Calculated properties

Calculations on Li2KF3 in Immm with HSE06 hybrid DFT yield a calculated E_g of 9.53 eV.
With r2SCAN meta-GGA, we obtain for MoAl5N4 in P3m1 a calculated E_g of 0.00 eV.
With r2SCAN+U with independent particles and r2SCAN+U's gap, we obtain for CoKO2 in I-42d (gap: own, wavelength: 589, thickness: 500) an electronic contribution to the relative permittivity at the independent-particle level of 4.90.
Calculations on cadmium dihydroxide in Imm2 with r2SCAN+D4 yield a magnetic moment per atom of 0.00 μB/atom.